Computed values

strained cells' levels (r2SCAN, without spin-orbit coupling) predicts that CuAu$_3$Ga$_2$Al$_2$Te$_8$ (space group P$\bar{4}$) has a valence-band deformation potential of 2.0 eV.

strained cells' levels (r2SCAN, without spin-orbit coupling) gives Te2Se (space group C2) (temperature: 300, bands: hse06, carriers: holes, doping: 19) a valence-band deformation potential of 2.5 eV.

strained cells' levels (r2SCAN, without spin-orbit coupling) predicts that Ag2InGaTe2Se2 (space group C2) (temperature: 900, bands: hse06, carriers: holes, doping: 19) has a valence-band deformation potential of 2.5 eV.

strained cells' levels (r2SCAN, without spin-orbit coupling) predicts that LuCu$_2$InTe$_4$ (space group I$\bar{4}$) (temperature: 600, bands: hse06, carriers: holes, doping: 19) has a valence-band deformation potential of 0.9 eV.